Computed values

r2SCAN+rVV10 gives a full inhibitor layer of benzenethiol (bound by PhSH → C6H5* + S* + ½ H2) on clean Mo(110) (1.54 nm² supercell, coverage of 2.0 molecules/nm²) (remark: the first product reacted further; this form may be reached only by further steps) a mean C-Mo bond length to the surface of 2.34 Å, a mean Bader charge of the largest adsorbed fragment of a molecule of -1.37 e and a Δμ per cell vs. the uninhibited surface (positive for positive end outward) of 0.65 e Å.